DFT results

compound & symmetry & system & theory & remark & result \\
\hline
silicon (110) passivated with hydrogen except at the sites involved & - & reaction GeCl3* + H* → GeCl2* + HCl(g) (elimination from an adsorbed fragment; the group's Cl leaves with the other site's H, and its Ge atom bonds to that site) at two bonded surface atoms (Ge-GeCl3 and Ge-H), 1.25 nm² cell & r²SCAN+rVV10 & its k-points omit Γ, so the gap may be too wide & highest occupied level of the slab (before the step, relative to vacuum) -6.01 eV; lowest unoccupied level of the slab (before the step, relative to vacuum) -3.97 eV; highest occupied level of the slab (after the step, with any gaseous product gone, relative to vacuum) -5.78 eV; lowest unoccupied level of the slab (after the step, with any gaseous product gone, relative to vacuum) -4.19 eV \\
hydroxylated α-Al$_2$O$_3$ substrate, (0001) face, bridging OH site density 15.3 nm⁻² & - & reaction O-H* + Ni(acac)2 → O-Ni(acac)* + Hacac (first ligand exchange), 1.37 nm² cell & RPBE//r²SCAN+rVV10 & not checked against measurements; a structure isn't fully relaxed & adsorption energy before reaction (negative if bound) 0.56 eV \\
gas-phase proton-transfer reaction WH$_3$Br$_2$ + H$_2$ → WH$_4$Br + HBr & - & - & ωB97X-D3(BJ) & - & W-Br distance (reacting bond in the first reactant) 2.37 Å; W-Br Mayer bond order (reacting bond in the first reactant) 1.20; Hirshfeld charge on the W in the first reactant 0.35 e; H-H distance (reacting bond in the second reactant) 0.76 Å; H-H Mayer bond order (reacting bond in the second reactant) 1.00 \\
α-GaN & - & Zn at the Ga position neighboring Zn at the Ga position, charge 0, spin 1, about Cs symmetry, nucleus: Ga with 4 N at 1.92 to 1.96 Å, 3.83 Å from the atom with the most spin & PBEsol on HSE06 geometries & probably depends on the cell's size & quadrupole coupling eQVzz/h of ⁶⁹Ga -9.72 MHz; net spin on the atom (in its Voronoi cell) 0.002 electrons \\
zinc-blende ZnS & F$\bar{4}$3m & H interstitial, charge +1 & DFT-r2SCAN & such values missed their lab check, which had only other elements & initial-state S 2p binding-energy shift from the perfect crystal (one atom 1.3 Å from the defect's centre) 1.42 eV; initial-state Zn 2p binding-energy shift from the perfect crystal (one atom 2.1 Å from the defect's centre) 1.22 eV; initial-state Zn 2p binding-energy shift from the perfect crystal (mean over 3 atoms 3.0 Å from the defect's centre) 0.54 eV; initial-state S 2p binding-energy shift from the perfect crystal (mean over 3 atoms 3.1 Å from the defect's centre) 0.59 eV; initial-state S 2p binding-energy shift from the perfect crystal (mean over 6 atoms 3.9 Å from the defect's centre) 0.39 eV; initial-state Zn 2p binding-energy shift from the perfect crystal (one atom 4.1 Å from the defect's centre) 0.39 eV \\
Ti$_2$CN & I4$_1$/amd & migration of the F interstitial, at rest F takes a site of N and pushes that atom out & PBEsol on rescaled r²SCAN geometries & not checked against measurements; the lowest interstitial has a host atom off its site, which may take a high barrier to reach; in the undisturbed crystal it would dissolve less, bind to vacancies much more strongly and perhaps move faster; reaching this path from the most stable site may cost more & migration barrier for diffusion in three dimensions (without zero-point energy) 2.72 eV; migration barrier for diffusion in three dimensions (with zero-point energy from r2SCAN) 2.72 eV \\
amorphous phase of In-Ga-Zn-O with 2:3:1 cation stoichiometry & - & O atom (bonded to 1 In, 1 Ga and 1 Zn; 3.98 Å from the defect) at an O vacancy (charge +2; the missing O was bonded to 1 In and 2 Ga; nearest metals Ga at 2.4 Å, In at 2.5 Å, Ga at 3.4 Å, In at 3.4 Å and Ga at 3.4 Å) & DFT-r2SCAN & such values missed their lab check; a learned potential made the glass; includes a lasting rearrangement of the glass & quadrupole coupling C_Q of ¹⁷O 5.61 MHz; field-gradient asymmetry η 0.07 \\
monoclinic ZrO2 & P21/c & Ca on Zr's site next to N on O's site, in its lowest form at each charge & DD-r²SCAN & not checked against measurements & relaxation volume (charge +3, Fermi level at the valence band top) 17.6 Å³; relaxation volume (charge +3, Fermi level at the conduction band bottom) 18.5 Å³; slope of the formation energy with tensile biaxial strain in the (001) plane (charge +3, Fermi level at the valence band top) -130 meV/%; slope of the formation energy with tensile strain under uniaxial stress along [100] (charge +3, Fermi level at the valence band top) -88 meV/% \\